## SnCd2S3 (space group No. 11)
PET-MAD-S 1.6 (machine-learned potential) results
Θ_D (elastic): 271.7 K

## TeSe (space group No. 5)
MACE-MPA-0+D3(BJ) (machine-learned potential) results
remark: doubtful: it relaxed to a cell whose proportions differ from the given one's by over 8%
Θ_D (elastic): 139.7 K

## Si3Ge (space group P-4m2)
DFT-r2SCAN results
Θ_D (elastic): 549.4 K

## Cd2RbCsBr6 (space group No. 225)
rev-vdW-DF2 results
Θ_D (elastic): 178.2 K

## Hf4TiSnSiGeO16 (space group Pmmm)
MACE-MPA-0 (machine-learned potential) results
Θ_D (elastic): 539.8 K

## In4Sb3As (space group No. 215)
optB88-vdW results
remark: doubtful: the k-mesh, or the interpolation on it, may be too coarse
Θ_D (elastic): 163.1 K

## In2AlBO6 (space group R32)
MACE-MPA-0 (machine-learned potential) results
Θ_D (elastic): 471.4 K

## ZnMgGe2O6 (space group No. 146)
DFT-PBEsol results
Θ_D (elastic): 590.0 K

## ZnCaCd2Mg2O6 (space group No. 8)
SevenNet-0 (machine-learned potential) results
Θ_D (elastic): 338.0 K

## CaLaIn2 (space group I4/mmm)
PET-OMat-S (machine-learned potential) results
Θ_D (elastic): 210.0 K

## Mn4Sb3As (space group P-6m2)
PET-OMat-S (machine-learned potential) results
Θ_D (elastic): 284.2 K

## Ba2ZrTiO6 (space group Fm-3m)
PET-OMAD-S (machine-learned potential) results
Θ_D (elastic): 551.1 K